r2SCAN run on Se3TeZn4 (space group Amm2) finished: computed widest gap near the Fermi level = 1.282 eV, computed gap between filled and empty levels = 1.282 eV
HSE06 run on CaN6Y3Zr2(100) surface (space group C2/m), 14.2 Å film finished: density of states within about 0.2 eV of the Fermi level = 0.103 states/eV per atom
r2SCAN run on I2Nb5Se24Ta (space group Cccm) finished: volume = 28 Å³ per atom
PBEsol run on Ag2Au3In (space group Pmmn) finished: density of states within about 0.4 eV of the Fermi level = 0.279 states/eV per atom
PBEsol run on Au2CuTa(110) surface (space group P4mm), 8.1 Å film finished: density of states within about 0.2 eV of the Fermi level = 0.697 states/eV per atom
r2SCAN run on N8TaY3Zr3 (space group R-3m), Pb_{Zr} center, 1 in 12 finished: lattice constant a = 6.574 Å, lattice constant c = 16.54 Å, mean distance from the doped site to its 6 nearest neighbours = 2.466 Å, change in volume per atom = 1.580 %
PBEsol run on MnAlSi (space group Pnma), (010) surface, 6.0 Å film finished: surface energy = 2.7 J/m²
r2SCAN run on MoPAs (space group Cmc21), (010) surface, 22.9 Å film finished: work function = 4.8 eV
r2SCAN+SOC run on AlGeTa4 (space group I422), Ta_{Ge}^× center, 24-atom cell finished: density of states within about 0.4 eV of the Fermi level = 0.665 states/eV per atom
LDA run on Pb4SSe4Sr (space group Immm) (remark: doubtful: it includes the strain energy of another functional's geometry) finished: energy of mixing from SrPb4Se5 and SrPb4S5 in the Immm structure = 1.922 meV/atom
r2SCAN-L run on La2SbTe3 (space group P4/nmm), P_{Te} center (site 1 of 3), 4.17% P finished: density of states within about 0.4 eV of the Fermi level = 0.203 states/eV per atom
PBEsol run on Ti2TaVO8 (space group Imm2) finished: net magnetic moment = 0.2 μB per atom
PBEsol run on Sr2TeH2 (space group I4/mmm), Se substituting for Te, 1 in 9 finished: computed widest gap near the Fermi level = 1.602 eV, computed gap between filled and empty levels = 1.602 eV
HSE06 run on ZrCd3 (space group Pm-3m), (111) surface, 7.5 Å film finished: density of states within about 0.2 eV of the Fermi level = 0.763 states/eV per atom
r2SCAN+rVV10 run on Mo2S10Sn2W (space group P1), W_{Mo}^× center, 30-atom cell, from the pure elements finished: formation energy = 0.2 eV
CAM-B3LYP run on Sr2UCu2S5 (space group C2/m), neutral Cu vacancy, 30-atom cell finished: computed gap between filled and empty levels = 2.886 eV, net spin moment of the cell = 5 μB, largest spin moment on one atom = 1.827 μB